{"compound": "CuInMg2Se4", "space_group": "No. 121", "method": "HSE06 with spin-orbit coupling", "Eg (HSE06+SOC) [eV]": 1.82, "spin-orbit split-off energy ΔSO (HSE06) [eV]": 0.225, "spin splitting at the top of the valence band with the HSE06 hybrid functional [meV]": 0.000, "linear-in-k spin-splitting parameter of the valence band edge from HSE06 [eV Å]": 0.09, "Rashba contribution to the spin texture at the valence band edge (HSE06) [%]": 0.00, "HSE06 spin splitting at the conduction band minimum [meV]": 0.000}